- monoclinic Ca3EuGe2As4 [No. 8]: DFT-PBEsol mean distance from Ca to its 6 nearest neighbours 3.041 Å, mean distance from Eu to its 6 nearest neighbours 3.064 Å
- triclinic ordered Sr0.5Ca0.5RuPb2O6 [No. 2]: DFT-r2SCAN mean distance from Ca to its 6 nearest neighbours 2.382 Å
- monoclinic ordered Sr1.5Ca0.5SCl2 [No. 6]: r2SCAN+D3(BJ) mean distance from Ca to its 6 nearest neighbours 2.830 Å, mean distance from Sr to its 6 nearest neighbours 2.942 Å
- monoclinic ordered Ba0.5Ca0.5Mn2Bi2 [No. 6]: DFT-r2SCAN (remark: not the ground state) mean distance from Ca to its 6 nearest neighbours 3.367 Å, mean distance from Ba to its 6 nearest neighbours 3.491 Å
- SrCa4MgO6 [C2/m]: DFT-HSE06 mean distance from Ca to its 6 nearest neighbours 2.398 Å, mean distance from Mg to its 6 nearest neighbours 2.291 Å
- monoclinic Ba2Ca7Se3Te6 [No. 8]: DFT-HSE06 mean distance from Ca to its 6 nearest neighbours 3.167 Å, mean distance from Ba to its 6 nearest neighbours 3.329 Å